DFT-PBEsol run on La3Pd6Zn2Al, slab cut parallel to the (10-10) plane, ≈10-Å-thick layer with the outermost La substituted by Y, indices in the ordered crystal's lattice basis (remark: doubtful: the cells may differ in a second way, such as a distortion that only some of them made, so their differences needn't come from the stated change) finished: mean distance to the nearest neighbour = 2.613 Å, height between the outermost atoms = 8.543 Å, distance from a replaced site to the nearest atom of the rest of the film = 2.915 Å
DFT-r2SCAN run on Nb2WMo8 (C2/m), (100) slab, 7.8 Å thick film finished: mean distance to the nearest neighbour = 2.662 Å, distance between the film's outermost nuclei = 6.764 Å, shortest distance between two atoms = 2.639 Å
DFT-r2SCAN run on VPd (P4/nmm), (100) slab, 13.8 Å thick film finished: mean distance to the nearest neighbour = 2.521 Å, distance between the film's outermost nuclei = 12.36 Å, shortest distance between two atoms = 2.374 Å
DFT-r2SCAN run on MgY3Ir3Zn2 (Amm2), (010) slab, 12.2 Å thick film finished: mean distance to the nearest neighbour = 2.700 Å, distance between the film's outermost nuclei = 11.01 Å, shortest distance between two atoms = 2.555 Å
DFT-r2SCAN run on Hf2ZnC (Cmcm), (001) slab, 8.9 Å thick film finished: mean distance to the nearest neighbour = 2.323 Å, distance between the film's outermost nuclei = 6.892 Å, shortest distance between two atoms = 2.206 Å
DFT-PBEsol run on NiCu (Pnma), (100) slab, 10.5 Å thick film finished: mean distance to the nearest neighbour = 2.429 Å, distance between the film's outermost nuclei = 8.819 Å, shortest distance between two atoms = 2.378 Å
DFT-r2SCAN run on Ti5Ga3 (I4/mcm), (101) slab, 8.9 Å thick film finished: mean distance to the nearest neighbour = 2.629 Å, distance between the film's outermost nuclei = 7.563 Å, shortest distance between two atoms = 2.521 Å
DFT-r2SCAN run on Au2Ag7Ga2 (C2/m), (010) slab, 8.0 Å thick film finished: mean distance to the nearest neighbour = 2.623 Å, distance between the film's outermost nuclei = 7.254 Å, shortest distance between two atoms = 2.528 Å
DFT-PBEsol run on Fe (Fm-3m), (111) slab, 7.9 Å thick film finished: mean distance to the nearest neighbour = 2.400 Å, distance between the film's outermost nuclei = 5.884 Å, shortest distance between two atoms = 2.394 Å
DFT-r2SCAN run on Pd2AuZn (Fm-3m), (110) slab, 6.6 Å thick film finished: mean distance to the nearest neighbour = 2.658 Å, distance between the film's outermost nuclei = 4.736 Å, shortest distance between two atoms = 2.639 Å
DFT-r2SCAN run on Sc2RuGeSi (C2/m), (010) slab, 8.1 Å thick film finished: mean distance to the nearest neighbour = 2.533 Å, distance between the film's outermost nuclei = 6.447 Å, shortest distance between two atoms = 2.290 Å
DFT-r2SCAN run on Ti3PN (Cmcm), (110) slab, 9.1 Å thick film finished: mean distance to the nearest neighbour = 2.110 Å, distance between the film's outermost nuclei = 8.084 Å, shortest distance between two atoms = 1.971 Å
DFT-PBEsol run on Co3Si (I4/mcm), (101) slab, 8.0 Å thick film finished: mean distance to the nearest neighbour = 2.309 Å, distance between the film's outermost nuclei = 6.396 Å, shortest distance between two atoms = 2.227 Å
DFT-PBEsol run on VPd2NiGe2 (P-4m2), (001) slab, 6.6 Å thick film finished: mean distance to the nearest neighbour = 2.534 Å, distance between the film's outermost nuclei = 4.154 Å, shortest distance between two atoms = 2.526 Å
DFT-r2SCAN run on Bi2Sb2SeSTe4, two-dimensional (2D) nanosheet finished: mean distance to the nearest neighbour = 2.911 Å, height between the outermost atoms = 7.144 Å, lattice constant a = 4.239 Å, lattice constant b = 7.393 Å, mean distance from Se to its 6 nearest neighbours = 3.063 Å, mean distance from S to its 6 nearest neighbours = 3.022 Å
DFT-r2SCAN run on La6P5S (C2/m), (010) slab, 12.6 Å thick film finished: mean distance to the nearest neighbour = 2.906 Å, distance between the film's outermost nuclei = 10.52 Å, shortest distance between two atoms = 2.842 Å
DFT-PBEsol run on Ti4TaFe5 (P4/mmm), (110) slab, 4.2 Å thick film finished: mean distance to the nearest neighbour = 2.367 Å, distance between the film's outermost nuclei = 2.181 Å, shortest distance between two atoms = 2.341 Å
DFT-PBEsol run on La2ReO5 (I4/m), (101) surface, 9.9 Å film finished: mean distance to the nearest neighbour = 2.052 Å, distance between the film's outermost nuclei = 9.149 Å, shortest distance between two atoms = 1.799 Å
DFT-r2SCAN run on YScGa (P4/nmm), (100) surface, 10.6 Å film finished: mean distance to the nearest neighbour = 2.888 Å, distance between the film's outermost nuclei = 8.617 Å, shortest distance between two atoms = 2.751 Å
DFT-PBEsol run on Pt4Ni5, (100) film, about 8 Å thick ({110} on the underlying cubic axes), with Fe for the outermost Ni finished: mean distance to the nearest neighbour = 2.468 Å, height between the outermost atoms = 6.562 Å, distance from a replaced site to the nearest atom of the rest of the film = 2.393 Å
DFT-PBEsol run on Li3UO4 (I4/mmm), (100) surface, 8.9 Å film finished: mean distance to the nearest neighbour = 2.050 Å, distance between the film's outermost nuclei = 6.785 Å, shortest distance between two atoms = 1.970 Å
DFT-r2SCAN run on ZrTi3Ge2 (I4mm), (100) surface, 5.6 Å film finished: mean distance to the nearest neighbour = 2.664 Å, distance between the film's outermost nuclei = 4.135 Å, shortest distance between two atoms = 2.540 Å
DFT-HSE06 run on Cd4ZnSSe4 (R3m), (11-20) slab, 8.4 Å thick film finished: mean distance to the nearest neighbour = 2.517 Å, distance between the film's outermost nuclei = 6.980 Å, shortest distance between two atoms = 2.401 Å
DFT-r2SCAN run on Pd2CuSn4 (R-3m), (0001) surface, 9.0 Å film finished: mean distance to the nearest neighbour = 2.674 Å, distance between the film's outermost nuclei = 7.142 Å, shortest distance between two atoms = 2.603 Å
DFT-PBEsol run on La2AuCu, (110) film, about 8 Å thick (on the ordered crystal's own axes), with Hg for the outermost Au finished: mean distance to the nearest neighbour = 2.813 Å, height between the outermost atoms = 6.582 Å, distance from a replaced site to the nearest atom of the rest of the film = 2.583 Å
DFT-r2SCAN run on Ta2WGe3Si3 (C2), (001) slab, 19.8 Å thick film finished: mean distance to the nearest neighbour = 2.554 Å, distance between the film's outermost nuclei = 18.15 Å, shortest distance between two atoms = 2.485 Å
DFT-PBEsol run on ScInMnSe3 (Cmcm), (110) surface, 11.1 Å film (remark: not the ground state) finished: mean distance to the nearest neighbour = 2.553 Å, distance between the film's outermost nuclei = 10.37 Å, shortest distance between two atoms = 2.358 Å
DFT-PBEsol run on Sc2Ag2C, slab cut parallel to the (11-20) plane, ≈10-Å-thick layer with the outermost Sc substituted by Hf, indices in the ordered crystal's lattice basis finished: mean distance to the nearest neighbour = 2.379 Å, height between the outermost atoms = 8.148 Å, distance from a replaced site to the nearest atom of the rest of the film = 2.085 Å
DFT-r2SCAN run on Mn2Zr2CGe2 (I4/mmm), (100) slab, 5.7 Å thick film finished: mean distance to the nearest neighbour = 2.288 Å, distance between the film's outermost nuclei = 4.212 Å, shortest distance between two atoms = 1.974 Å
DFT-PBEsol run on Mn2Fe3Co2, (110) film, about 11 Å thick (on the ordered crystal's own axes), with Pd for the outermost Co finished: mean distance to the nearest neighbour = 2.362 Å, height between the outermost atoms = 11.20 Å, distance from a replaced site to the nearest atom of the rest of the film = 2.500 Å
DFT-r2SCAN run on Ti4CoGe3 (I4/mcm), (101) slab, 8.8 Å thick film finished: mean distance to the nearest neighbour = 2.491 Å, distance between the film's outermost nuclei = 7.426 Å, shortest distance between two atoms = 2.327 Å
DFT-r2SCAN run on LaRhNiP2 (P4/nmm), (100) slab, 6.1 Å thick film finished: mean distance to the nearest neighbour = 2.418 Å, distance between the film's outermost nuclei = 4.484 Å, shortest distance between two atoms = 2.158 Å